Calculated properties

## Nb3Si (space group I-4), r2SCAN structure
r2SCAN + Boltzmann transport with a constant relaxation time results
remark: this method missed its lab check on Hall coefficients for a constant mean free path; a component's sign depends on the scattering that is assumed
ordinary low-field Hall coefficient R_H for B ∥ a at 295 K (negative for electrons): -2.64 ×10⁻¹⁰ m³/C
R_H (ordinary, B → 0, B ∥ c, T = 295 K, negative if electron-like): 5.42 ×10⁻¹⁰ m³/C
directionally averaged low-field Hall coefficient R_0 at T = 295 K: 0.043 ×10⁻¹⁰ m³/C

## (2×1)-reconstructed Si₀.₅Ge₀.₅(100) with each dimer atom capped by a single H, N atom (in C6H18N3Sn; bonded to 2 C and Sn; one of 3 alike) of reacted Sn(NMe2)4 (split into C6H18N3Sn (on Ge) and C2H6N (on Si)), coverage 0.82 per nm²
r2SCAN+rVV10 results
remark: one random arrangement of the alloy; other products may be lower
N-C bond distance: 1.46 angstrom
N-Sn bond distance: 2.07 angstrom
vertical offset Δz from the highest non-H atom of the pre-adsorption surface: 3.9 angstrom

## amorphous InGaZnO₄ (a-InGaZnO₄), O atom (of a hydroxyl; neighbours Zn at 1.97 Å (which has 4 O), Zn at 2.10 Å (5 O), In at 2.18 Å (6 O); H at 0.993 Å; 0.99 Å from the defect) at interstitial H (charge -1; as a hydroxyl; nearest metals Zn at 2.4 Å, Zn at 2.5 Å, Zn at 2.6 Å, In at 2.6 Å and Ga at 2.8 Å)
LAK on r2SCAN geometries results
remark: such values missed their lab check; a learned potential made the glass; it may ionize in a larger cell; metals trap two of the electrons, and in HSE06 such forms are almost never as stable as charge +1
¹⁷O quadrupole coupling C_Q (eQV_zz/h): -4.71 MHz
asymmetry parameter of the nuclear quadrupole interaction: 0.26

## reaction Al(Me-amd)(CH3)2* → Al(Me-amd)(CH3)* + CH3* on Ru(0001), Me-amd: N,N'-dimethylacetamidinate
rev-vdW-DF2 results
remark: this method missed its lab check
transition-state level on the energy profile, with the gas-phase reactant as zero: -2.60 eV

## ZnS (space group F-43m, No. 216), (111) ISF, under 2% tensile biaxial strain in the plane, repeated every 52 Å
r2SCAN results
remark: not checked against measurements; a shift away from the gap comes only from the repetition
calculated narrowing of the energy gap E_g: -0.017 eV
valence band edge shift with respect to the perfect crystal: -0.007 eV
CBM shift relative to the perfect crystal: 0.010 eV

## TiN(100) (clean surface), intact adsorbed AlMe2(OiPr), coverage 0.86 per nm²
r2SCAN on r2SCAN+rVV10 geometries results
surface work function in the presence of the adsorbate: 2.66 eV

## pristine Co(0001), reaction [C5H7O2]* + MoO2Cl2 → Cl* + [C5H7O2]MoO2Cl* at a full inhibitor layer of acetylacetone (enol) (bound by Hacac → C5H7O2* + ½ H2; 2.7 per nm²), 1.47 nm² cell, gas at 10 Pa
transition-state theory on r2SCAN+rVV10 results
remark: not checked against measurements; a structure isn't fully relaxed; from a constrained structure, not a true saddle; the adsorbed precursor is ionized, so this holds only at about one per cell; the product can fall back, so it assumes a further step that takes 1 s; with estimated vibrations
log10 of the site-normalized net reaction rate in s⁻¹ at 250 °C, with competing channels neglected: -9.1
log10 of the site-normalized net reaction rate in s⁻¹ at 400 °C, with competing channels neglected: -10.0
log10 of the site-normalized net reaction rate in s⁻¹ at 550 °C, with competing channels neglected: -10.6

## the gas-phase dissociative ionization e⁻ + Hf(MeCp)(NMe2)2 → Hf(MeCp)(NMe2)⁺ (rearranged) + NMe2 + 2 e⁻
r2SCAN-D4//ωB97X-D3(BJ) results
remark: not checked against measurements
thermochemical threshold at 0 K: 9.16 eV

## diamond cubic Si (space group Fd-3m), S on Si's site next to interstitial Cl, charge +1, atom: Si with 3 Si at 2.33 to 2.38 Å, 1 S at 2.34 Å and 1 Cl at 3.00 Å, 2.3 Å from the defect
HSE06 ΔSCF on r2SCAN geometries results
remark: such values missed their lab check; one k-point can split like atoms by about 0.3 eV; the frozen core may make Si's shifts 10 to 20% too large
Si 2p BE shift vs. pristine crystal: 1.10 eV

## amorphous HfO₂ with F (rearranged, 5.0 O replaced per nm², 2 F added per O removed), reaction O(surface) + F2(g) → 2 F(surface) + 1/2 O2(g), 1.20 nm² cell
rev-vdW-DF2//r2SCAN+rVV10 results
remark: not checked against measurements; a rebuilt layer, which a real surface needn't reach; one patch of a glass that a learned potential made
integral reaction energy at this coverage, averaged from zero coverage: -4.33 eV

## rutile SnO₂ (space group P4₂/mnm, No. 136), F-for-O substitution adjacent to an Al-for-Sn substitution (FO–AlSn), in its lowest form at each charge
HSEsol results
remark: its two charges lie on unlike sites or axes; not checked against measurements
transition level ε(+1/0) measured from the VBM: 0.29 eV
pressure dependence of the (+1/0) level above E_V, d(E_T − E_V)/dP: -4 meV/GPa
pressure coefficient of the (+1/0) transition level relative to the conduction band, as depth below the CBM: 58 meV/GPa

## NO on clean Ir(111), coverage 0.98 per nm², intact
rev-vdW-DF2 results
remark: the same calculation in r2SCAN+rVV10 missed its lab check
E_ads (negative for stable adsorption): -2.14 eV

## isolated neutral Cd–Lu atom pair, lowest electronic state found
scalar-relativistic r2SCAN results
HOMO eigenvalue at an interatomic distance of 0.4 Å: -3.53 eV
HOMO eigenvalue at an interatomic distance of 0.45 Å: -4.40 eV
HOMO eigenvalue at an interatomic distance of 0.5 Å: -4.01 eV
HOMO eigenvalue at an interatomic distance of 0.6 Å: -3.16 eV
HOMO eigenvalue at an interatomic distance of 0.7 Å: -4.14 eV
HOMO eigenvalue at an interatomic distance of 0.8 Å: -4.01 eV

## amorphous In-Ga-Zn oxide (In:Ga:Zn = 4:1:1), In atom (bonded to 5 O; to 6 O without the defect; 2.45 Å from the defect) at interstitial H (charge -1; as a hydroxyl; nearest metals Ga at 2.3 Å, In at 2.4 Å, In at 2.6 Å, Zn at 2.7 Å and In at 2.7 Å)
r2SCAN results
remark: not checked against measurements; a learned potential made the glass; metals trap two of the electrons, and in HSE06 such forms are almost never as stable as charge +1; without the cell's charged background, about 0.2 eV higher per unit of positive charge; with the core hole its sign may differ
ΔE_B(In 1s, initial state) with respect to the pristine-film In average: 0.16 eV
change in the atom's initial-state In 1s binding energy on introducing the defect: 0.25 eV

## amorphous 3:1:2 indium-gallium-zinc oxide, In atom (bonded to 6 O; 3.67 Å from the defect) at interstitial H (charge -1; as H on metal; nearest metals In at 1.8 Å, Ga at 2.2 Å, Zn at 2.3 Å, In at 3.1 Å and In at 3.3 Å)
HSE06 on r2SCAN geometries results
remark: such values missed their lab check, which had only other elements; a learned potential made the glass; usually not the lowest form at this charge; the sign means little, as η is near 1
¹¹⁵In nuclear quadrupole coupling constant (C_Q): 203 MHz

## amorphous 1:3:6 indium-gallium-zinc oxide, Zn atom (bonded to 4 O; 3.90 Å from the defect) at an O vacancy holding one H (charge -1; as H on metal; the missing O was bonded to 1 In, 2 Ga and 1 Zn; nearest metals Ga at 1.7 Å, Ga at 1.7 Å, Zn at 1.9 Å, In at 2.6 Å and Ga at 3.2 Å)
HSE06 on r2SCAN geometries results
remark: such values missed their lab check; a learned potential made the glass; metals trap two of the electrons, and in HSE06 such forms are almost never as stable as charge +1
⁶⁷Zn quadrupole coupling C_Q (eQV_zz/h): -30.4 MHz